AlN (#186), Al recoil, wurtzite phase, primary knock-on atom with 4 N nearest neighbors, 192-atom simulation cell, T = 0 K, initial velocity ~3° from antiparallel to the vector to one of them, 67° from the vector to a nearest neighbor and 72° from the c-axis, aimed 1.3 Å wide of the Al atom 4.2 Å ahead, one 29.7 eV recoil event / r2SCAN (remark: not checked against measurements) / stored energy of the relaxed damage: 11.58 eV
HfO₂, O recoil, monoclinic baddeleyite structure, axes a < b < c, β = 99°, bonded to 3 Hf, 192-atom cell at 0 K, kicked about 3° off the line of one of its bonds, towards that neighbour, 3° from pointing at a bonded neighbour, 68° from the c axis, on a line that passes 0.1 Å from the Hf atom 2.0 Å ahead, one trajectory after a recoil of 35.7 eV / r2SCAN (remark: not checked against measurements) / stored energy of the relaxed damage: 4.88 eV
Al₂O₃, Al recoil, corundum phase, site bonded to 6 oxygen atoms, 190-atom box at 0 K, one simulation with 81 eV transferred to the atom, knock-on in the [1 -0.12 -0.88 -0.05] direction, 38° from head-on with a bonded neighbor, initial line of flight missing the aluminum atom 2.7 Å ahead by 0.8 Å / PBEsol on r²SCAN geometries (remark: not checked against measurements) / stored energy of the relaxed damage: 10.88 eV
SiC (#216), C recoil, PKA bonded to 4 Si, 184-atom supercell, T = 0 K, recoil about 3° off [1̄1̄1̄] and 3° from the direction to a bonded neighbor, impact parameter 0.1 Å with the Si atom 1.9 Å ahead, single trajectory at a PKA energy of 46.9 eV / r2SCAN (remark: not checked against measurements) / stored energy of the relaxed damage: 14.46 eV
ordered Si₀.₅Ge₀.₅ (#216), Si recoil, 4-fold coordinated by Ge, 144 atoms in the cell, 0 K, knock-on direction ≈3° from [1̄1̄1̄] and 68° from an outward bond vector, Ge atom 4.1 Å ahead and 2.1 Å off that line / r²SCAN molecular dynamics (remark: not checked against measurements) / stored defect energy after relaxation (9.95 eV PKA): 7.02 eV